4H-SiC (P63mc), Be on Si's site next to Mg on Si's site, 4H polytype, charge 0, spin 1, on the hexagonal site of Si and the hexagonal site of Si, about C1 symmetry, nucleus: C with 3 Si at 1.85 to 1.87 Å and 1 Mg at 2.13 Å, with the most spin, mean of 2 alike / DD-PBE0 on HSE06 geometries (remark: may be spin-contaminated) / isotropic HFCC for ¹³C 15.9 MHz / anisotropic ¹³C HFC A_aniso (A∥ = A_iso + 2A_aniso) 20.5 MHz / ∫(ρ↑ − ρ↓) dV over the atom's Voronoi cell 0.437 electrons